Within r2SCAN + SOC, Ba2Zn2O2TeSe in P3m1 is found to have a undoped conductivity over relaxation time (a, 600 K) of 4.4e-05 ×10¹⁸ per Ω m s, a undoped conductivity over relaxation time (a, 900 K) of 0.0037 ×10¹⁸ per Ω m s, a undoped conductivity over relaxation time (c, 600 K) of 2.7e-06 ×10¹⁸ per Ω m s and a undoped conductivity over relaxation time (c, 900 K) of 0.00017 ×10¹⁸ per Ω m s.